Calculated properties

Q: What does ωB97M-V/SMD//B3LYP-D4 give for the wet-chemical oxidation by H2O2 with added F⁻ of the Si-C bond of SiF3-CH2SiH3, a molecular cluster representing SiC or SiCO, in water (3 further explicit waters, etchant at 1 mol/L, its parts already together, multistep oxidation) (remark: this method missed its lab check; probably too high, as this functional overestimates saddles with a long O-O bond)?
A: The electronic energy of the third transition state relative to the separated reactants (C-O forms, Si-C breaks and O-O breaks) is 31.2 kJ/mol.